{"formula": "Ti5V2C3", "sg": "R-3m", "case": "boron replacing carbon (site 1 of 2), site fraction 1/12", "xc": "BEEF-vdW", "remark": "doubtful: it includes the strain energy of another functional's geometry", "substitution energy [eV]": 1.30}
{"formula": "K2PbSeTe", "sg": "P-1", "case": "germanium replacing lead, site fraction 1/6", "xc": "HSE06", "substitution energy [eV]": 0.46}
{"formula": "Mg4IrNiIn2", "sg": "P-6m2", "case": "silver replacing magnesium (next to 3 In, 3 Ir, 4 Mg and 1 Ni), site fraction 1/16", "xc": "PBEsol", "substitution energy [eV]": 0.22}
{"formula": "Ca5Ir3O12", "sg": "P-62m", "case": "boron replacing oxygen (5-fold site), site fraction 1/24", "xc": "r2SCAN", "substitution energy [eV]": 6.43}
{"formula": "BaYCuNiO5", "sg": "P4mm", "case": "Ag substituting for Cu, 1 in 4", "xc": "r2SCAN", "remark": "doubtful", "substitution energy [eV]": 0.64}
{"formula": "ScZrSnC", "sg": "P-3m1", "case": "Lu substituting for Sc, 1 in 8", "xc": "r²SCAN+SOC", "remark": "doubtful: it includes the strain energy of another functional's geometry", "substitution energy [eV]": 0.20}
{"formula": "ordered InAs0.5Sb0.5", "sg": "P4/nmm", "case": "nitrogen replacing arsenic, site fraction 1/8", "xc": "r2SCAN", "substitution energy [eV]": 1.99}
{"formula": "SrLaFeSnO6", "sg": "Pc", "case": "Sb substituting for Sn, 1 in 4", "xc": "r²SCAN+rVV10", "remark": "not the ground state; doubtful: it includes the strain energy of another functional's geometry", "substitution energy [eV]": 1.10}
{"formula": "Mg3HfZr12", "sg": "P4/mmm", "case": "copper replacing magnesium (site 1 of 2), site fraction 1/6", "xc": "PBEsol", "substitution energy [eV]": 0.18}
{"formula": "Y6As2PTe3", "sg": "P-1", "case": "selenium replacing tellurium (site 2 of 2), site fraction 1/9", "xc": "r²SCAN+SOC", "remark": "doubtful: it includes the strain energy of another functional's geometry", "substitution energy [eV]": -0.79}
{"formula": "tetragonal scheelite BiVO4", "sg": "I41/a", "case": "manganese replacing vanadium, site fraction 1/4", "xc": "HSE06", "remark": "doubtful: it includes the strain energy of another functional's geometry", "substitution energy [eV]": 5.22}
{"formula": "Cd4HgS4Se", "sg": "P1", "case": "As substituting for S (site 4 of 4), 1 in 12", "xc": "PBEsol", "substitution energy [eV]": 1.81}
{"formula": "Sr3ZrAl2O9", "sg": "P-3m1", "case": "tin replacing aluminum, site fraction 1/4", "xc": "r2SCAN", "substitution energy [eV]": 2.05}
{"formula": "ScGe2", "sg": "C2/c", "case": "silicon replacing germanium (site 2 of 3), site fraction 1/32", "xc": "r2SCAN", "substitution energy [eV]": 0.17}
{"formula": "VRh3", "sg": "Pm-3m", "case": "Hf substituting for V, 1 in 8", "xc": "r2SCAN", "substitution energy [eV]": -1.40}
{"formula": "La12InSn3", "sg": "P4/mmm", "case": "Ga substituting for Sn (site 1 of 2), 1 in 6", "xc": "PET-MAD-S 1.6 (machine-learned potential)", "substitution energy [eV]": 0.23}